Calculated properties

Compound & Functional & Shortest distance to an Ir atom at the transition state of the lowest-barrier hop [Å] & z$_{TS}$ − z$_{top}$(clean) for the lowest-barrier hop [Å] & Bader partial charge at the lowest-barrier hop's transition state [e] & abs(μ$_{spin}$) on the adatom (Hirshfeld, easiest-hop saddle) [Bohr magnetons] \\
\hline
single adsorbed nickel atom on (111)-oriented iridium strained 3% in biaxial tension & r2SCAN+rVV10 & 2.34 & 1.77 & 0.34 & 1.05 \\